Calculated properties

formula, space group, case, method, remark, average nearest-neighbor outward relaxation at the defect site [Å], largest host-atom relaxation distance [Å]
MoRu4Al3, P4/mmm, "neutral Al antisite on the Ru site, 32 atoms/cell", r²SCAN, -, 0.061, 0.104
VPt2Pd6, Fmmm, "neutral Pd-site vacancy (next to 8 Pd, 2 Pt and 2 V), 27 atoms/cell", r²SCAN, -, -0.051, 0.157
LaNiO3, Imma, "neutral La-site vacancy, 40 atoms/cell", r²SCAN, -, 0.154, 0.341
Mg3Y3IrCuZn, P3, "neutral Ir-on-Mg antisite, 27-atom cell", r²SCAN, -, -0.094, 0.222
fcc nickel, -, "neutral monovacancy, 27 atoms/cell", r²SCAN, -, -0.028, 0.028
HfTa2VC3, R3m, "neutral Ta-site vacancy (site 1 of 2), 28 atoms/cell", r²SCAN, -, 0.049, 0.095
VNi7, P-6m2, "neutral Ni-site vacancy (site 2 of 3), 24 atoms/cell", r²SCAN, -, -0.032, 0.067
Ba5Ca, P4/mmm, "neutral Ba-site vacancy (next to 8 Ba), 24 atoms/cell", r²SCAN, -, -0.122, 0.166
VCrB2, Amm2, "neutral B-site vacancy (site 2 of 2), 28 atoms/cell", r²SCAN, -, -0.012, 0.042
Mg3Rh2NiIn3, P-62m, "neutral Ni-on-Rh antisite, 27-atom cell", r²SCAN, -, -0.017, 0.108
Fe3ZnC, Pm-3m, "neutral C-site vacancy, 35 atoms/cell", r²SCAN, -, -0.148, 0.151
ZrMnRh2, P4/mmm, "neutral Rh-on-Mn antisite, 32-atom cell", PBEsol, not the ground state, -0.010, 0.166
HfV6P4, P-6m2, "neutral V vacancy (11-fold site), 33-atom cell", r²SCAN, -, -0.011, 0.123
Ca2Pd9Bi, P4/mmm, "neutral Ca-site vacancy, 24 atoms/cell", r²SCAN, -, -0.096, 0.218
Si6C5Ge, C222, "neutral C vacancy (site 2 of 3), 72-atom cell", r²SCAN, -, -0.004, 0.249
Ti5Mo, P-1, "neutral Ti-site vacancy (13-fold site), 36 atoms/cell", r²SCAN, -, -0.007, 0.289